## surface-hydroxylated m-HfO₂(1̄11) (2.3 OH_t and 2.3 OH_br per nm²), surface O atom (bonded to O and 3 Hf; 1.3 Å below the adsorbate-free surface's top heavy atom) beside reacted XeF2 (split into Xe (on Hf) and 2 × F (on Hf)), coverage 0.76 × 10¹⁴ cm⁻²
HSE06 ΔSCF on r2SCAN+rVV10 geometries results
remark: its lab check passed, but had no case like this; other products may be lower; less sure, as electrons probably drifted into a level that the hole pulls down
core-level O 1s binding energy (from the vacuum level of the adsorbate-free surface, calibrated to one measured line): 538.33 eV
core-level O 1s binding-energy shift (relative to the substrate's own line): 3.14 eV

## formation of Al* and F* from AlF* on an Al₃Ta(110) slab with Al termination
harmonic transition-state theory on rev-vdW-DF2 results
remark: this method missed its lab check on barriers
log10 of the forward rate constant in s⁻¹ (200 °C): 11.6
log10 of the forward rate constant in s⁻¹ (300 °C): 11.7
log10 of the forward rate constant in s⁻¹ (400 °C): 11.8
log10 of the backward rate constant in s⁻¹ (300 °C, per site at unit coverages): 10.4
log10 of the reaction probability per collision from the gas (300 °C): 0.0